Computed values

Zr6CrSb2 (P-62m), -1.5% uniaxial strain along [1-100], other dimensions held
functional: HISS
calculated bandgap energy: 0.00 eV

NaCl-type erbium phosphide, +2.4% isotropic strain within the (110) plane
functional: DFT-PBEsol
remark: not the ground state
magnetic moment: 1.39 μ_B/atom

La3HgO (Pm-3m)
functional: r²SCAN+rVV10
average DOS within approximately ±0.2 eV of the Fermi level: 0.656 states/eV per atom

Fe₅Co₅PtNi (Imm2, #44)
functional: EAM (force field)
remark: without LO-TO splitting
highest optical phonon frequency at Γ: 320 cm⁻¹

Sn₅S₂SeTe₂ (R3̄m, #166)
functional: DFT-r2SCAN
cell volume per atom: 28.0 Å³ per atom

CsRbIn2Br4 (C2), C2 order with 67% unlike pairs
functional: HSEsol
remark: doubtful: it includes the strain energy of another functional's geometry
energy relative to the C2 ordering with 100% unlike pairs: -2.738 meV per atom

HfNbMo₂N₄ (P3̄m1, #164), 33% unlike-species pairs, P3̄m1 ordering
functional: AM05
calculated bandgap energy: 0.00 eV

PtAl₅ (P3̄m1, #164)
functional: MACE-MPA-0 (machine-learned potential)
formation energy: -0.26 eV per atom

BN (R3m)
functional: MVS
electron effective mass m*: 0.47 m_e

C₆H₁₆O₁₄ (P1̄, #2), under an applied pressure of 4 GPa
functional: DSH
calculated bandgap energy: 9.41 eV

Ni2S3 (R-3), on the lattice of Ni2Se3
functional: DFT-r2SCAN
average DOS within approximately ±0.2 eV of the Fermi level: 0.628 states/eV per atom

CoNi₂Al (P4/mmm, #123)
functional: DFT (LDA)
magnetic moment: 0.40 μ_B/atom

SrAg₂S₂ (C2/c, #15)
functional: DFT-PBEsol
remark: doubtful: it relaxed to a cell whose proportions differ from the given one's by over 8%
cell volume per atom: 21.8 Å³ per atom

Ti₄C₂AsSe (P6̄m2, #187)
functional: MACE-MPA-0 (machine-learned potential)
C44: 125.2 GPa
VRH Poisson's ratio: 0.237
longitudinal sound velocity vl (polycrystalline): 7.377 km/s
aggregate shear-wave velocity VS: 4.333 km/s
Debye temperature from elastic constants: 602.8 K

C₄H₆ (C2/m, #12)
functional: SCC-DFTB+LJ (tight binding)
remark: doubtful
electron effective mass m*: 3.77 m_e

LuRu₂BP (Cmcm, #63)
functional: MACE-MPA-0 (machine-learned potential)
cell volume per atom: 14.8 Å³ per atom